First-principles data

Crystal	Symmetry	Theory	Result
Cd3In2Te5Cl2	Pmma	r2SCAN+rVV10	density-of-states mass of the electrons 0.18 mₑ; electron mass in the lightest direction 0.14 mₑ; electron mass in the heaviest direction 0.22 mₑ; electrons' distance to the next band at their edge 0.50 eV; density-of-states mass of the holes 1.06 mₑ; hole mass in the lightest direction 0.23 mₑ
NaMnBi	P4/nmm	r2SCAN+rVV10	density-of-states mass of the electrons 2.21 mₑ; electron mass in the lightest direction 1.08 mₑ; electron mass in the heaviest direction 1.10 mₑ; electrons' distance to the next band at their edge 0.00 eV; density-of-states mass of the holes 2.16 mₑ; hole mass in the lightest direction 0.33 mₑ
Ba2CdTeO6	Fm-3m	r2SCAN+rVV10	density-of-states mass of the electrons 0.26 mₑ; electron mass in the lightest direction 0.27 mₑ; electron mass in the heaviest direction 0.27 mₑ; electrons' distance to the next band at their edge 3.51 eV; density-of-states mass of the holes 7.61 mₑ; hole mass in the lightest direction 2.46 mₑ
Sr2BiTaO6	P21	DFT-r2SCAN	density-of-states mass of the electrons 1.46 mₑ; electron mass in the lightest direction 0.92 mₑ; electron mass in the heaviest direction 2.16 mₑ; electrons' distance to the next band at their edge 0.38 eV; density-of-states mass of the holes 6.48 mₑ; hole mass in the lightest direction 3.76 mₑ
LiAgY2S4	R-3m	DFT-r2SCAN	density-of-states mass of the electrons 2.137 mₑ; electron mass in the lightest direction 0.636 mₑ; electron mass in the heaviest direction 2.203 mₑ; electrons' distance to the next band at their edge 0.41 eV; density-of-states mass of the holes 4.307 mₑ; hole mass in the lightest direction 0.62 mₑ
sodium yttrium sulfide (NaYS2)	R-3m	DFT-r2SCAN	density-of-states mass of the electrons 1.446 mₑ; electron mass in the lightest direction 0.517 mₑ; electron mass in the heaviest direction 0.74 mₑ; electrons' distance to the next band at their edge 3.06 eV; density-of-states mass of the holes 2.258 mₑ; hole mass in the lightest direction 0.92 mₑ
TaO2I	Cmcm	r2SCAN+D4	density-of-states mass of the electrons 1.22 mₑ; electrons' least distance to the next band, among the states near their edge 0.31 eV; electron mass in the lightest direction 0.27 mₑ; electrons' distance to the next band at their edge 0.39 eV; density-of-states mass of the holes 1.79 mₑ; holes' least distance to the next band, among the states near their edge 0.00 eV
Pb2HgBr6	C2/m	DFT-r2SCAN	density-of-states mass of the electrons 4.62 mₑ; electron mass in the lightest direction 1.18 mₑ; electron mass in the heaviest direction 6.53 mₑ; electrons' distance to the next band at their edge 1.47 eV; density-of-states mass of the holes 2.85 mₑ; hole mass in the lightest direction 1.30 mₑ
ZnSiSb2	I-42d	r2SCAN+rVV10	density-of-states mass of the electrons 0.85 mₑ; electron mass in the lightest direction 0.21 mₑ; electron mass in the heaviest direction 0.26 mₑ; electrons' distance to the next band at their edge 0.03 eV; density-of-states mass of the holes 0.37 mₑ; hole mass in the lightest direction 0.25 mₑ
Li5TaO5	C2/m	DFT-r2SCAN	density-of-states mass of the electrons 2.14 mₑ; electron mass in the lightest direction 0.56 mₑ; electron mass in the heaviest direction 6.04 mₑ; electrons' distance to the next band at their edge 0.34 eV; density-of-states mass of the holes 6.37 mₑ; hole mass in the lightest direction 1.36 mₑ
SrMgSn2O6	R3	DFT-r2SCAN	density-of-states mass of the electrons 0.33 mₑ; electron mass in the lightest direction 0.31 mₑ; electron mass in the heaviest direction 0.39 mₑ; electrons' distance to the next band at their edge 3.66 eV; density-of-states mass of the holes 14.67 mₑ; hole mass in the lightest direction 3.76 mₑ
gallium germanium telluride (GaGeTe)	R-3m	r2SCAN+rVV10	density-of-states mass of the electrons 0.10 mₑ; electron mass in the lightest direction 0.07 mₑ; electron mass in the heaviest direction 0.31 mₑ; electrons' distance to the next band at their edge 0.60 eV; density-of-states mass of the holes 0.36 mₑ; hole mass in the lightest direction 0.09 mₑ